Simulation summary

With PBEsol, we obtain for KBr2 (space group R-3m) a total (electronic + ionic) dielectric constant of 11.
Calculations on GaAl3P2Sb2 (space group R3m) (under +3.6% shear between [11-20] and [1-100]) with PET-MAD-S 1.6 (machine-learned potential) yield an E_strained − E_unstrained of 3.726 meV per atom and a shear stress component of 1.311 GPa.